Simulation summary

m-HfO2, defect pair of a Lu atom occupying a Hf lattice site and a S atom occupying an O lattice site (Lu_Hf–S_O), charge 0, spin 1/2, on the O site with 3 Hf at a mean 2.08 Å, about C1 symmetry, nucleus: O with 3 Hf at 2.08 to 2.15 Å, 2.57 Å from the atom with the most spin; r2SCAN on HSE06 geometries (remark: this charge is never the stable one; in a test radical the isotropic part was over 25% off the all-electron value); a_iso(¹⁷O) -8.33 MHz; ¹⁷O dipolar hyperfine coupling T (A∥ = a_iso + 2T) -5.72 MHz